Simulation summary

With B2GP-PLYP-D3(BJ)//ωB97X-D3(BJ), we obtain for gaseous NbMe⁺ (quartet, cation of: methylniobium) (remark: the doublet is spin-contaminated, so the true gap may differ much) an electronic energy difference E(doublet) − E(quartet) of 0.57 eV.

With PBE0-D3(BJ) on r2SCAN+rVV10 geometries, we obtain for the reaction P-O + HCl → P-Cl + H-O of one molecule with one P-O bond in PSG with a cation fraction P/(P + Si) of 1/9 (model Si32P4O74) (attack on the P of one PO4 unit, at a 1.58 Å bond selected for a low-lying product, leaving O shared by 1 P and 1 Si at an angle of 143°) (remark: the same calculation in r2SCAN+rVV10 missed its lab check on reaction energies; the glass is a bond-switching model) a reaction energy relative to the gas-phase molecule and the pristine glass (negative = exothermic) of -0.19 eV.

Calculations on F on O's site in rutile SnO2 (P42/mnm) (charge +1, no free-carrier scattering, 1e20 defects/cm³, 300 K, relaxation-time approximation) with r2SCAN + T-matrix and Boltzmann transport (remark: this method missed its lab check on dopants that give free carriers; the defect's scattering is probably a little low) yield a frequency below which phonons contribute 50% of κ_L of 2.9 THz and a MFP at the 50% point of the phonon thermal conductivity accumulation function of 79 nm.

Calculations on an F atom (bonded to Si of the surface; F-surface Si 1.65 Å) of reacted NF3 (split into N (on Si) and 3 × F (on Si)) on 2×1-reconstructed Si(100) slab with both atoms of every dimer singly Cl-terminated (adsorbed at an areal density of 0.85/nm²) with HSE06 ΔSCF on r2SCAN+rVV10 geometries (remark: other products may be lower) yield a F 1s core-electron binding energy (CEBE) from the adsorbate-free substrate's vacuum level on a scale anchored to one measured line of 691.33 eV.

With PBEsol, we obtain for monoclinic HfO2, space group P21/c, doped with gadolinium (6.25% of cation sites) and containing 1.56% compensating oxygen vacancies (in-plane lattice fixed to the polar phase's (001) plane at 0% biaxial strain, most stable orientation of this phase, one Hf30Gd2O63 special quasirandom structure) (remark: not checked against measurements) a shortest edge length of the pseudo-cubic unit cell of 5.036 Å, a length of the middle pseudocubic axis of 5.247 Å and a longest cell edge in the pseudocubic setting of 5.294 Å.

Calculations on the reaction O-H* + WF6 → O-WF5* + HF (first ligand exchange) on hydroxylated m-HfO2(-111) with 2.3 terminal and 2.3 bridging OH groups per nm² (1.31 nm² supercell) with rev-vdW-DF2//r2SCAN+rVV10 (remark: r2SCAN+rVV10 missed its lab check on barriers; other bonds change too; the saddle covers only part of the step) yield an activation barrier relative to the adsorbed state of 0.88 eV, a TS energy vs. separated reactants of -1.17 eV and a reverse barrier from the adsorbed products of 0.41 eV.

With PBE0-D3(BJ)//ωB97X-D3(BJ), we obtain for the gas-phase ion-pair formation e⁻ + NHiPr → (CH3)2CNH⁺ + H⁻ + e⁻ (parent molecule: isopropylaminyl radical) (remark: not checked against measurements) a thermochemical reaction threshold ΔE(0 K) of 9.34 eV.

Calculations on the reaction O-H* + SiH4 → O-SiH3* + H2 (first ligand exchange) on hydroxylated α-Al2O3 substrate, (0001) face, bridging OH site density 15.3 nm⁻² (1.37 nm² supercell) with transition-state theory on HSE06-D3(BJ)//r2SCAN+rVV10 (remark: r2SCAN+rVV10 missed its lab check on barriers) yield a log10(k/s⁻¹) from the adsorbed state at 300 °C of -1.6 and a log10(k/s⁻¹) from the adsorbed state at 400 °C of 0.2.

Calculations on bond scission in a free GeCl3(O2CH) molecule to form GeCl3 and O2CH with r2SCAN-D4//ωB97X-D3(BJ) (remark: not checked against measurements) yield a BDE at 0 K of 3.41 eV.

Calculations on thermal ALD of NbSi2 on Si-terminated NbSi2(10-12) from NbH3Cp2, then SiHCl3, then H2 (doses: 10 Pa for 2 s then 100 Pa for 10 s then 100 Pa for 10 s, with 5 s purges) with a mean-field microkinetic model on rev-vdW-DF2 (worse than guessing on published processes) (remark: this model missed its lab check; the model has no sink for the precursor's carbon, so any that stays limits growth; saturation is unsure, as dense layers rebuild the surface; etching, with solid C favoured; that may be false, as this functional puts deposition too far uphill) yield a net GPC (Nb, 400 °C) of -0.94 atoms/nm² and a net GPC (Si, 400 °C) of -1.9 atoms/nm².

Calculations on a rearranged form of bare C54-TiSi2(001), after adsorbing 5.1 H per nm² (1.57 nm² supercell) with r2SCAN+rVV10 (remark: from a provisional projection) yield a mean H-Si ICOHP (added H bonded to 1 Si and 1 Ti) of -4.33 eV, a mean H-Si bond order ICOBI (added H bonded to 1 Si and 1 Ti) of 0.57, a mean H-Ti ICOHP (added H bonded to 1 Si and 1 Ti) of -1.35 eV and a mean H-Ti bond order ICOBI (added H bonded to 1 Si and 1 Ti) of 0.22.

With PBE0-D3(BJ)//ωB97X-D3(BJ), we obtain for the gas-phase dissociative ionization e⁻ + C6HF5 → C6F5⁺ + H + 2 e⁻ (parent molecule: pentafluorobenzene) (remark: a ground state's spin is unsure) a thermochemical reaction threshold ΔE(0 K) of 14.44 eV.

With r2SCAN+rVV10, we obtain for the reaction P(SiH3)3(g) + Cl* → P(SiH3)2* + SiH3Cl(g) (exchange with a surface group; the two bonds swap partners) at a surface Ge atom on Cl-covered Ge(110) (1.36 nm² supercell) (remark: includes the strain of a crowded layer) a zero-point energy correction to the activation energy from the adsorbed state of 0.06 eV, a zero-point energy correction to the transition-state energy relative to the separated reactants of 0.06 eV, a zero-point energy correction to the adsorption energy before reaction of 0.01 eV and a zero-point vibrational contribution to the energy of reaction, from isolated reactants to isolated products of 0.04 eV.

Calculations on the dissociation step Ni(CO)4(ad) → Ni(CO)3(ad) + CO(ad) on Al/Ni-terminated NiAl(110) precovered with 22.4 × 10¹⁴ Ni atoms/cm² (supercell area of 0.94 nm²) with RPBE//rev-vdW-DF2 (remark: it binds differently on the clean surface) yield a transition-state energy relative to that on the clean surface, both referenced to the gas phase of -1.72 eV.

With HSE06 ΔSCF on r2SCAN+rVV10 geometries, we obtain for a surface Ga atom (bonded to 4 O, and to N of the adsorbate; 0.8 Å below the adsorbate-free surface's top heavy atom) beside intact adsorbed Ti(NMe2)4 on amorphous InGaZnO4 with 6.9 OH per nm² (coverage 0.86 per nm²) (remark: its lab check passed, but had no case like this; one small patch, and a learned potential made the glass; the surface is metastable, as it has a lower form) a Ga 2p3/2 relative binding energy (substrate line set to zero) of -0.03 eV.

Calculations on a C atom (bonded to 3 H and C) of intact adsorbed EtOH on Ru(0001), with a quarter layer of O in hcp hollows (2×2) (coverage 0.99 per nm²) with r2SCAN ΔSCF on r2SCAN+rVV10 geometries (remark: the hole is probably overscreened in this small cell) yield a C 1s binding energy (referenced to the Fermi level, calibrated to one measured line) of 285.04 eV.

Calculations on gaseous SiCl(NH2)2 (name: diamidochlorosilicon) with r2SCAN-D4//ωB97X-D3(BJ) (remark: not checked against measurements) yield an ionisation energy (vertical) of 7.81 eV, an AIE of 6.29 eV, an EA_v of 0.47 eV, an adiabatic EA of 1.34 eV and an anion vertical electron detachment energy (VEDE) of 2.54 eV.

With r²SCAN, we obtain for S substituting for O adjacent to the O vacancy in beta-Ga2O3 (C2/m, no. 12) (charge state +2, at two O sites coordinated by 4 Ga at 1.87–2.07 Å and 3 Ga at 1.84–1.94 Å, respectively) a net Bader charge of one gallium atom located 1.8 Å from the centre of the defect of 1.81 e, a net Bader charge of one oxygen atom located 2.4 Å from the centre of the defect of -1.30 e, a net Bader charge of one oxygen atom located 2.7 Å from the centre of the defect of -1.30 e, a net Bader charge of one gallium atom located 2.7 Å from the centre of the defect of 1.95 e, a net Bader charge of one oxygen atom located 2.8 Å from the centre of the defect of -1.26 e and a net Bader charge of one gallium atom located 2.8 Å from the centre of the defect of 1.89 e.

With rev-vdW-DF2 on r2SCAN+rVV10 geometries, we obtain for the reaction B-N + H2 → B-H + H-N of one molecule with one B-N bond in amorphous sp²-bonded BN (lowest found in a search over such bonds) (remark: the same calculation in r2SCAN+rVV10 missed its lab check on reaction energies; the glass is a bond-switching model) a reaction energy relative to the gas-phase molecule and the pristine glass (negative = exothermic) of -2.36 eV.

Calculations on substitutional Cl at the O site in a-InGaZnO with In:Ga:Zn = 2:2:1 (E_F = E_CBM, μ referenced to ½Cl2 and ½O2) with HSE06 (relaxed in HSE06) (remark: a learned potential made the glass; not checked against measurements; some of its traps are shallow in r2SCAN, and may ionise in a larger cell) yield a standard deviation of the formation energy over sites, charge state -1 of 0.66 eV.

Calculations on C on Cd's site in zinc-blende CdS (F-43m) with HSE06 yield a zero-phonon line (ZPL) for hole capture at q = +1 of 1.13 eV, an E_rel (h⁺ capture at q = +1) of 0.63 eV, a ⟨ħω⟩ (h⁺ capture, initial q = +1) of 36 meV, a classical NMP hole-capture barrier (initial charge state +1) of 0.10 eV, a luminescence band maximum for radiative capture of a hole by the defect with charge +1 of 0.50 eV and a free-to-bound emission linewidth at 300 K (hole capture in charge state +1) of 0.46 eV.

With PBEsol ΔSCF on r2SCAN geometries, we obtain for a Zr atom (bonded to 6 O at 2.05 to 2.15 Å; 3.5 Å from the defect's centre; 3.4 Å into the monoclinic ZrO2(010) from the electrode's outer plane) at La on Zr's site (2.8 Å into the monoclinic ZrO2(010) from the electrode's outer plane) in a stack of monoclinic ZrO2(010) sandwiched between TiN(001) electrodes with an excess of 5.5 O atoms/nm² (remark: atoms' shifts narrowly missed their lab check; one small model of the interface; includes a wider rearrangement of the stack; without the defect, a final state screened by an electron from the metal, up to 1 eV under the poorly screened one; a final state screened by an electron from the metal, up to 1 eV under the poorly screened one) a defect-induced shift in the Zr 3d binding energy of the same atom of -0.23 eV, an initial-state contribution to the Zr 3d core-level shift relative to the same atom without the defect of -0.41 eV and a Zr 3d ΔBE, final-state part (with defect minus without, same atom) of 0.18 eV.

Calculations on free-standing monolayer GeS (puckered) with G0W0@r2SCAN yield a theoretical forbidden energy gap of 3.44 eV.

With transition-state theory on PBE0-D3(BJ), we obtain for the gas-phase reaction SiMe3(NHSiMe3) + HF → SiMe2F(NHSiMe3) + CH4 (remark: not checked against measurements; the barrier from the reactants' complex may be much higher) a log10(k′/s⁻¹), with k′ the pseudo-first-order rate constant at 100 Pa co-reactant and 200 °C of -11.3, a log10(k′/s⁻¹), with k′ the pseudo-first-order rate constant at 100 Pa co-reactant and 300 °C of -8.9 and a log10(k′/s⁻¹), with k′ the pseudo-first-order rate constant at 100 Pa co-reactant and 400 °C of -7.3.

Calculations on the Nb–Xe pair (neutral atoms, isolated) (most stable electronic state found within the spin-unrestricted approach) with scalar-relativistic LDA (remark: unlike r2SCAN's) yield a net number of unpaired electrons at 1.3 Å of 1, a net number of unpaired electrons at 1.4 Å of 1, a net number of unpaired electrons at 1.5 Å of 3 and a net number of unpaired electrons at 1.6 Å of 3.

Calculations on aqueous [In(C7H6N2)(OH)(H2O)4]²⁺ (octahedral, singlet, ligand bound by 1 ring N, protonated at ring N; ligand, in any protonation state: benzimidazole) with ωB97M-V/SMD//B3LYP-D4 with 12 explicit outer waters yield a summed IAO partial charge of the outer waters of 0.57 e.

With HSE06 (relaxed in HSE06), we obtain for a hole-induced peroxide defect (self-trapped holes, net charge +2) in amorphous In-Ga-Zn oxide of atomic ratio In:Ga:Zn = 1:3:2 (localized within a few Å of an O site at the valence band maximum, originally coordinated by Ga, Zn and In at 1.91, 1.94 and 2.02 Å, respectively) (remark: a learned potential made the glass; not checked against measurements, and a related check on crystals missed; one site in one model) a U_eff of -0.17 eV.

Calculations on H2O adsorbed on a full inhibitor layer of butylphosphonic acid (bound by BuPO3H2 + OH* → PC4H10O3* + H2O; 3.4 per nm²) on a-TiO2 (4.1 OH/nm²) (surface cell area 1.46 nm²) with r2SCAN+rVV10 (remark: one patch of a glass that a learned potential made) yield a minimum O(molecule)–H(surface) distance of 1.60 Å, a minimum H(molecule)–O(surface) distance of 1.95 Å and a net Bader charge on the adsorbed molecule of 0.02 e.

Calculations on the Σ11 (7 7 10)/(1 1 14)[1-10] asymmetric tilt grain boundary in bcc Ta with r²SCAN (remark: not checked against measurements; a lower structure may exist; may depend on the cell's size) yield an ideal work of separation referenced to relaxed pristine surfaces of 4.38 J/m^2.

With PBEsol on r2SCAN geometries, we obtain for Y substituting for Cu at the unstable stacking fault for 1/2[1-10] slip on (110) in Cu (Fm-3m, no. 225) (remark: not checked against measurements; the reference site may not be converged) a segregation energy at the site closest to the fault plane (negative = bound) of -0.649 eV.

With PBEsol, we obtain for rocksalt-structured MgO ((111) film at 0% biaxial strain, space group Fm-3m, pseudocubic axes a ≤ b ≤ c, single domain at 0 K and fixed strain) (remark: not checked against measurements; r2SCAN+rVV10 misses the rise in permittivity seen in real (Be,Mg)O films) an average static dielectric constant of 10.1, an out-of-plane static dielectric constant of 10.1, a static ε_r (E ∥ a) of 10.1, a static ε_r along b of 10.1 and a static permittivity parallel to the c axis of 10.1.

Calculations on TaCl3 adsorbed on N-terminated ε-TaN(10-11) with rev-vdW-DF2 (remark: this method missed its lab check) yield an adsorption energy E_ads (negative = bound) of -5.68 eV and a formation energy referenced to solid Ta and gas-phase HCl and H2 of -5.59 eV.